With hybrid DFT (HSE06), we obtain for PbGe$_{15}$O$_{32}$ (space group Cmmm, #65) a bandgap calculated with spin–orbit coupling (SOC) of 3.29 eV.
With hybrid DFT (HSE06), we obtain for BiIn4Sb3O16 (space group P-1) a bandgap calculated with spin–orbit coupling (SOC) of 2.11 eV.
With hybrid DFT (HSE06), we obtain for Ti$_2$Pb$_2$SrBa$_3$O$_{12}$ (space group R$\bar{3}$, #148) a bandgap calculated with spin–orbit coupling (SOC) of 3.09 eV.
With hybrid DFT (HSE06), we obtain for Sr2La10Ga10HfSiO36 (space group P3) a bandgap calculated with spin–orbit coupling (SOC) of 5.53 eV.